Computed values

YPtAlGe (space group Cmcm), -4.5% biaxial strain in the (001) plane, other dimensions held by DFT-r2SCAN -> average nearest-neighbor distance 2.546 Å, shortest Ge–neighbor distance in the first coordination shell 2.368 Å, longest Ge bond length in the first coordination shell 2.397 Å
Ge2SeTe, atomically thin sheet, biaxially strained in plane by -1.5% by DFT-PBEsol -> average nearest-neighbor distance 2.599 Å, thickness between the outermost atoms 2.889 Å, shortest Se–neighbor distance in the first coordination shell 2.494 Å, longest Se bond length in the first coordination shell 2.680 Å